First-principles data

MgCdSe2 (P3m1) was studied in WC (remark: doubtful: it includes the strain energy of another functional's geometry), where its energy relative to the P-6m2 structure equals -64.63 meV/atom.

Within RPA@r2SCAN, NiAs-type ZrTe is found to have an energy relative to the P-6m2 structure of 74.08 meV/atom.